YAg2Si2 (space group I4/mmm) / MS1 / electronic DOS in a window of about ±0.4 eV centered on the Fermi energy: 0.220 states/eV per atom
Cu2HgSiS4 (space group Pmn21), Sb substituting for S (site 3 of 3), 1 in 16 / DD-PBE0 / calculated widest DOS gap near the Fermi level EF: 0.732 eV / calculated ε(lowest unoccupied) − ε(highest occupied): 0.732 eV / total spin moment per cell: 1 Bohr magnetons / maximum local spin moment: 0.201 Bohr magnetons